Calculated properties

## monoclinic calcium chromate(V) [C2]
HSE06 hybrid DFT results
ε_inf: 3.82
optical index n: 1.96
birefringence: 0.026
reflectance in the transparent region below the gap: 0.104
electronic polarizability: 18.8 Å³ per formula unit

## triclinic IrP2O7 [P-1]
r2SCAN and HSE06 results
position of the strongest infrared absorption band: 983 cm-1
integrated intensity of the strongest infrared absorption band: 2271 km/mol
IR intensity summed over all modes: 11732 km/mol
highest infrared-active longitudinal optical mode frequency: 1233 cm-1

## orthorhombic zinc tantalate [Imm2]
r2SCAN meta-GGA results
elastic tensor component C11: 408 GPa
elastic tensor component C12: 48.8 GPa
elastic tensor component C13: 178 GPa
elastic tensor component C22: 418 GPa
elastic tensor component C23: 84.1 GPa
elastic tensor component C33: 298 GPa

## triclinic Se2S [P1], hole carriers
r2SCAN + SOC results
remark: The undoped crystal's own electrons and holes change the coefficient by 10 μV/K or more up to 10¹⁸ per cm³ at 900 K, and the second set's often at heavier doping and lower temperature too. Those values hang on the gap, and on giving electrons and holes the same relaxation time. r2SCAN usually makes a gap too narrow. HSE06 gives these bands a gap of 1.95 eV
peak relaxation-time-normalized power factor at 300 K: 14 ×10¹⁰ W/(m K² s)
peak relaxation-time-normalized power factor at 600 K: 28 ×10¹⁰ W/(m K² s)
peak relaxation-time-normalized power factor at 900 K: 35 ×10¹⁰ W/(m K² s)